When HfCuGaAl (space group Pmmm) is calculated with DFT-r2SCAN, the heat of formation is -0.40 eV per atom.
When Cs2SnClBr5 (space group I4mm) is calculated with DFT-r2SCAN (remark: without LO-TO splitting), the highest optical phonon frequency at Γ is 272 cm⁻¹.
We ran MACE-MPA-0 (machine-learned potential) on Ta3Rh5 (space group Cmmm) (biaxially strained by -1.6% in the (001) plane) and found that its volume per atom is 15.3 Å^3/atom.
We ran SOGGA on KHgBiBr3Cl3 (space group P1) and found that its electron band mass is 0.79 m0.
We ran MACE-MPA-0 (machine-learned potential) on Ti3Se (space group Cmcm) and found that its frequency of the lowest Γ-point optical mode (negative values denote imaginary frequencies) is 92.65 cm⁻¹.
We ran r2SCAN+rVV10 on NaAgPtH6 (space group P312) and found that its volume per atom is 11.0 Å^3/atom.
We ran mBEEF on TiWGe (space group P4/nmm) and found that its DOS near EF (about ±0.2 eV) is 0.643 states/eV per atom.
We ran DFT-r2SCAN on ZrTiVO (space group Immm) and found that its DOS near EF (about ±0.4 eV) is 0.733 states/eV per atom, its G_Hill is 72.69 GPa, its isotropic Young's modulus in the Voigt–Reuss–Hill (VRH) scheme is 190.8 GPa, its highest Gamma-point phonon wavenumber of the calculated cell is 506.8 cm⁻¹, its ZrTi2O–ZrV2O mixing energy (Cmmm endmembers as reference) is 5.678 meV per atom and its ν (Hill average) is 0.313.
We ran PET-MAD-S 1.6 (machine-learned potential) on Hg7Se5Te2 (space group R-3m) (remark: without LO-TO splitting) and found that its highest optical phonon frequency at Γ is 137 cm⁻¹.
We ran DFT-HSE06 on CdBe7S5Se3 (space group P3m1) and found that its computed VBM–CBM gap is 2.82 eV.
When Ca2AuSn (space group P4/mmm) is calculated with rev-vdW-DF2, the DOS near EF (about ±0.2 eV) is 0.442 states/eV per atom.
When Ba3Sn2O7 (space group Cmmm) (biaxially strained by +2% in the (001) plane) is calculated with DD-RSH-CAM, the computed VBM–CBM gap is 4.63 eV.
When SrNiAuCd (space group R3m) (lattice parameters set to SrNiAuZn values) is calculated with OFR2, the DOS near EF (about ±0.2 eV) is 0.385 states/eV per atom and the Fermi velocity averaged over the Fermi surface is 5.569 10⁵ m/s.
We ran HSE12s on 3R-niobium diselenide (biaxially strained by -0.5% in the (0001) plane) and found that its computed VBM–CBM gap is 0.00 eV. Experiment gives unstrained NbSe2 (P63/mmc) a band gap of 0 eV (a metal, no gap).
We ran DFT-PBEsol on Ca2Ga4Se7S (space group Pm) and found that its G_Hill is 22.71 GPa, its isotropic Young's modulus in the Voigt–Reuss–Hill (VRH) scheme is 56.85 GPa, its highest Gamma-point phonon wavenumber of the calculated cell is 342.3 cm⁻¹, its CaGa2S4–CaGa2Se4 mixing energy (Cccm endmembers as reference) is 1.939 meV per atom, its ν (Hill average) is 0.252 and its longitudinal sound velocity vl (polycrystalline) is 3.836 km s⁻¹.
When LaSc2Ga2 (space group I4/mmm) is calculated with DFT-r2SCAN, the volume per atom is 24.2 Å^3/atom.
When Pb3S2Se (space group C2/c) ((001)-plane biaxial strain: -2.4%, cell clamped out of plane) is calculated with DFT-PBEsol, the E_strain is 12.46 meV per atom and the average in-plane normal stress (+ tensile, − compressive) is -3.196 GPa.
When Mn2OsSi (space group Pmmm) (on the lattice of Mn2FeSi) is calculated with DFT-PBEsol, the frequency of the lowest Γ-point optical mode (negative values denote imaginary frequencies) is 121.0 cm⁻¹.
When HfTiTe6 (space group Pm) is calculated with DFT-HSE06 (remark: doubtful: it includes the strain energy of another functional's geometry), the heat of formation is -0.63 eV per atom.
We ran HISS on BaO2 (barium peroxide) (space group Immm) and found that its computed smallest valence-to-conduction band gap at the same k-point is 4.951 eV.
When Ti3SnO8 (space group Immm) is calculated with DFT-HSE06, the highest Gamma-point phonon wavenumber of the calculated cell is 812.1 cm⁻¹.
We ran PET-OMat-S (machine-learned potential) on ScCuOTe (space group P4/nmm) and found that its elastic tensor component C44 is 11.48 GPa, its ν (Hill average) is 0.348, its longitudinal sound velocity vl (polycrystalline) is 4.232 km s⁻¹, its polycrystalline transverse sound velocity is 2.041 km s⁻¹ and its Debye temperature (elastic) is 264.6 K.
We ran DFT-HSE06 on Ti3PtZn2 (space group P-3m1) and found that its volume per atom is 15.4 Å^3/atom.
We ran DFT-r2SCAN on Ir3Au (space group R-3m) and found that its frequency of the lowest Γ-point optical mode (negative values denote imaginary frequencies) is 58.23 cm⁻¹.